Ge3 Pb1 Te4 (R3m, no. 160); r2SCAN+rVV10; magnetic moment: 0.0 μB per atom
Ti2TaRe (Fm-3m); GGA-PBEsol; magnetic moment: 0.0 μB per atom
F1 O4 Sc3 (Cmcm, no. 63); r²SCAN; magnetic moment: 0.0 μB per atom
K2 Se4 Sn1 Zn1 (P4/nbm, no. 125); r²SCAN; magnetic moment: 0.0 μB per atom